DFT results

We ran TASK on r2SCAN geometries on AlN (P63mc) with Pb on 2.78% of the Al sites (1.3×10²¹ cm⁻³) (periodic array of neutral dopants, at the undoped r2SCAN lattice, no spin-orbit coupling) (remark: not checked against measurements) and found that its mean energy of the majority-spin Pb p level in the conduction band (above the valence band edge) is 6.23 eV, its bottom of the majority-spin Pb p level in the conduction band (above the valence band edge) is 6.03 eV, its top of the majority-spin Pb p level in the conduction band (above the valence band edge) is 6.42 eV, its filling of the majority-spin Pb p level in the conduction band is 0.0 % and its share on Pb of the majority-spin Pb p level in the conduction band is 35 %.
When an F atom (bonded to C; one of 6 alike) of intact adsorbed hexafluoroacetylacetone (enol) on bare Pt(111) (coverage 0.94 per nm²) is calculated with PBEsol ΔSCF on r2SCAN+rVV10 geometries (remark: its lab check passed, but had no case like this), the F 1s core-level binding energy relative to E_F (calibrated against one experimental peak) is 686.75 eV.
We ran optB86b-vdW on a two-layer SnSSe on SnSe₂ heterostructure in the AbC AcB stacking, with S-Sn-Se sequence from the bottom in the top layer (registry given bottom first, anions in caps, strained to a shared lattice constant a) (remark: not checked against measurements; sensitive to the choice of valence shells) and found that its spacing of the atomic planes bounding the van der Waals gap is 2.924 Å.
We ran DFT-HSE06 on a defect pair of Pt on a lattice site and Sn on a lattice site in diamond cubic Si (space group Fd-3m, No. 227) (lowest-energy configuration for each charge state) (remark: the spin is unsure) and found that its E(0/−) - E_VBM is 1.00 eV, its ∂(ε(0/-1) − E_VBM)/∂P is 5 meV/GPa and its d[E_C − ε(0/-1)]/dP is -22 meV/GPa.
When the decomposition of Ni(CH₂CHCH₂)₂* to Ni(CH₂CHCH₂)(CH₂CHCH)* + H* over Ni/Si-terminated NiSi(111) in the presence of coadsorbed N(CH₃)₂ (2.6 nm⁻²) (in-plane cell area 1.16 nm²) is calculated with harmonic transition-state theory on RPBE//rev-vdW-DF2 (remark: the layer rearranges into a higher form than its reference, and a lower one may exist; any barrier to entering the layer is left out; may be too fast, as any rise to the separated fragments isn't counted), the log10(reaction probability per collision from the gas) at 300 °C, site blocking by the layer ignored is -19.8.
We ran r2SCAN+rVV10//rev-vdW-DF2 on solid Os3(CO)9Se2 (molecular crystal, space group P-1, 2 formula units per primitive cell) (remark: the same calculation in rev-vdW-DF2 missed its lab check on differences between like compounds; melting and decomposition are ignored) and found that its decimal logarithm of the saturated vapour pressure in Pa at 25 °C is -4.3, its decimal logarithm of the saturated vapour pressure in Pa at 50 °C is -2.6, its decimal logarithm of the saturated vapour pressure in Pa at 100 °C is 0.2, its decimal logarithm of the saturated vapour pressure in Pa at 150 °C is 2.3 and its T_subl at p_sat = 1 Torr is 417 K.
When the reaction Si-Si + NH3 → Si-NH2 + H-Si of one molecule with one Si-Si bond in Si-rich hydrogenated amorphous silicon nitride (a-SiN:H, 13 at.% H, Si₅₂N₅₆H₁₆ supercell) (at one 2.37 Å bond picked as typical, with the attacked Si bonded to 2 N and 2 Si, and the leaving Si to 1 H, 2 N and 1 Si at angles of 100°, 114° and 119° to the bond) is calculated with PBE0-D3(BJ) on r2SCAN+rVV10 geometries (remark: barely checked against measurements; the glass is a bond-switching model; other bonds change too; probably about 0.2 eV too low, to judge by coupled cluster on molecules; the highest of 2 saddles; a higher saddle may lie on the way), the transition-state energy relative to the gas-phase molecule and pristine glass is 2.62 eV and the activation energy E_a from the lowest-energy pre-reaction state at the bond is 3.25 eV.
We ran rev-vdW-DF2//r2SCAN+rVV10 on initially bare Ir(111), after adsorbing 15.7 O per nm² (0.76 nm² cell) (remark: a rebuilt layer, which a real surface needn't reach; r2SCAN+rVV10 missed its lab check on level shifts) and found that its work function (WF) is 6.71 eV and its work function shift with respect to the unmodified surface is 0.94 eV.
When a freestanding (001)-oriented antipolar Pbca Hf₀.₅Zr₀.₅O₂ thin film with a thickness of 6 cation layers (Miller indices for a 10.0 × 5.2 × 5.1 Å cell, alternate Hf and Zr planes, bare, 2 La_Hf and 1 V_O per 53 Å² of cell area, dopants placed mid-slab) is calculated with r2SCAN+rVV10 (remark: not checked against measurements; the doped film is only metastable), the average bond-vector distortion on doping, cation layer 1 from the surface, two-face average is 0.11 Å, the average bond-vector distortion on doping, cation layer 2 from the surface, two-face average is 0.24 Å and the average bond-vector distortion on doping, cation layer 3 from the surface, two-face average is 0.39 Å.
When an O atom (bonded to 2 In and 1 Zn; 3.34 Å from the defect) at an O vacancy (charge +2; the missing O was bonded to 3 In; nearest metals In at 2.3 Å, In at 2.4 Å, In at 2.5 Å, Zn at 3.2 Å and In at 3.4 Å) in amorphous In-Ga-Zn oxide (In:Ga:Zn = 2:1:2) is calculated with DFT-r2SCAN (remark: not checked against measurements; a learned potential made the glass; includes a lasting rearrangement of the glass; without the cell's charged background, about 0.2 eV higher per unit of positive charge; with the core hole its sign may differ), the initial-state O 1s core-level binding energy shift relative to the O average in the defect-free film is -0.15 eV and the initial-state O 1s core-level binding energy shift relative to the same atom in the defect-free structure is 0.32 eV.
We ran r2SCAN+rVV10 on the reaction In-O + CH3OH → In-OCH3 + H-O of one molecule with one In-O bond in amorphous In2O3 (at one 2.24 Å bond picked for a low transition state, with the attacked In bonded to 5 O, and the leaving O to 4 In at angles of 97°, 101° and 135° to the bond) (remark: a learned potential made the glass) and found that its calculated zone-centre energy gap of the cell prior to the molecule's arrival is 1.18 eV.
When Sn at the coincidence interface of Ru(0001) with two sheets of graphene (one solute atom per 0.82 nm², matched at 13:16 surface cells, rotated by 13.9°, graphene strained by -1% and -1%) is calculated with r2SCAN+rVV10 (remark: the same calculation in r2SCAN missed its lab check; an idealized interface, with no sites tried inside the graphene), the ΔW_sep per solute atom (Rice-Wang), solute on the Ru fracture surface, negative for embrittlement is -0.97 eV and the change in ideal work of separation per area, solute remaining on the Ru surface is -0.19 J/m2.